## reaction SiH₂Cl₂* → SiHCl₂* + H* on Si-terminated PtSi(011) (axes b < a < c) precovered with 17.7 Pt per nm², 1.58 nm² cell
rev-vdW-DF2 results
remark: this method missed its lab check on clean surfaces' barriers; an adsorbed state may be short-lived
activation barrier for the back reaction starting from separately adsorbed products: 1.31 eV

## polar Pca2₁ HfO₂ with cation-site fractions of 3.12% Sr and 3.12% W, stress-free, one quasi-random Hf30SrWO64 cell, uniform polarization reversal with oxygen crossing the cation planes, through Pbcm
r²SCAN+rVV10 results
transition-state volume per cation: 32.64 Å³
computed bandgap (at the transition state): 2.75 eV

## Rh atom added to borophosphosilicate glass (3 B : 2 P : 14 Si), charge +1, Fermi level at mid-gap, mean over cells' lowest sites
DD-PBE0 on r²SCAN geometries results
remark: not checked against measurements; the glass is a bond-switching model
solution energy relative to an isolated Rh atom: -2.74 eV

## abstraction ZrCl₄(g) + GeH₃(g) → ZrCl₃(g) + GeH₃Cl(g)
transition-state theory with Eckart tunneling on CCSD(T)//ωB97X-D3(BJ) results
remark: not checked against measurements; its basis overbinds saddles with such heavy atoms, so the barrier is probably too low
log10 k_HPL at 100 °C (k in cm³/molecule/s): -20.8
log10 k_HPL at 200 °C (k in cm³/molecule/s): -19.2
log10 k_HPL at 300 °C (k in cm³/molecule/s): -18.1
log10 k_HPL at 400 °C (k in cm³/molecule/s): -17.3

## free-standing (101) slab of tetragonal (P42/nmc) ZrO₂ with 6 cation layers, indexed on a 3.6 × 3.6 × 5.2 Å cell, with 2 H2O taken up on each face, doped with 2 La for Zr and 1 O vacancy per 45 Å² cell, dopants in the second cation layer
r²SCAN on r²SCAN+rVV10 geometries results
remark: the same calculation in r2SCAN+rVV10 missed its lab check; includes a lasting rearrangement of the host
E_seg vs. slab center (negative favors segregation): -0.227 eV per La

## clean Ta(110), reaction Et* → CH2=CH2* + H* (ligand's decomposition on a metal; following C2H6 → Et* + H), 1.23 nm² cell
RPBE//r²SCAN+rVV10 results
remark: not checked against measurements
reaction energy: -0.42 eV
ΔE to the best-site product found: -0.84 eV

## Mg-doped 4H-SiC (P6₃mc, 1.3×10²¹ cm⁻³, 2.78% of C sites substituted), periodic array of neutral dopants, site beside 4 Si (quasi-cubic), at the undoped r2SCAN lattice, second-lowest competing form, site symmetry 3m
r2SCAN results
remark: not checked against measurements
relative energy with respect to the preferred configuration with site symmetry 1: 0.61 eV
average bond length around Mg: 2.343 Å
d_min(Mg–NN): 2.282 Å
max. Mg NN distance: 2.363 Å
Mg displacement from the substitutional site: 0.75 Å
mag. moment/dopant: 0.76 μ_B

## β-Ga₂O₃:Se (C2/m) with [Se] = 1.6×10²¹ cm⁻³ (4.17% of the Ga sites), periodic array of neutral dopants, site beside 4 O, at the undoped r2SCAN lattice, site symmetry m, no spin-orbit coupling
LAK on r²SCAN geometries results
remark: not checked against measurements; another form is close in energy, and other methods may prefer it
impurity potential seen by electrons 1.21 eV from EC at a crystal momentum transfer of 0.67 Å⁻¹ (rms matrix element × V_cell): 64 eV Å³

## bare RuO2(110), ordered monolayer of the phosphonic acid C18H39O3P (R-PO(OH)2 → RPO3H* + H*, R = octadecyl, H* on a surface anion), 3.4 molecules per nm², 2 per cell
r²SCAN+rVV10 on rev-vdW-DF2 geometries results
remark: not checked against measurements; r2SCAN+rVV10's magnetism here may be an artefact; a proton has passed between the heads, so the equation gives their average form; without spin, though the layer may be magnetic
SAM formation energy per molecule vs the unfunctionalized surface and gas-phase precursor (negative if exothermic): -4.72 eV

## interstitial H near the interface of SiO2 on Si(001) (model 2), 1.4 Å into the Si from interface 1, bonded to 2 Si at charge +1, bonded to 1 Si at charge -1, Fermi level at the VBM of Si, against H2 molecules
r2SCAN results
remark: one site in one model; not checked against measurements
ΔHf (q = +1): 0.34 eV

## α-cristobalite SiO2(101) with 4.9 single silanols per nm², band of the Si-O stretch of O bonded to Si and Zr (one mode per cell) at the reacting site before the step Zr-O-H* + Hf(NMe2)4 → Zr-O-Hf(NMe2)3* + HNMe2 (earlier: ZrCl4 binds at O-H and loses Cl as HCl, then H2O replaces the grafted group's Cl with OH, releasing HCl (three times)), 1.6 nm² cell
PBEsol results
remark: not checked against measurements
absolute IR intensity A per cell (E-field perpendicular to the surface): 300 km/mol

## β-Ga2O3 in C2/m, Si on Ga's site next to Ti on Ga's site, charge +1, at a 4-fold site of Ga and a 6-fold site of Ga, Cs symmetry, local vibrational mode: the 3rd highest of 4
r2SCAN results
remark: its lab check passed, but had no case like this
harmonic frequency ω: 859 cm-1
ω_harm (defect ²⁸Si → ³⁰Si): 851 cm-1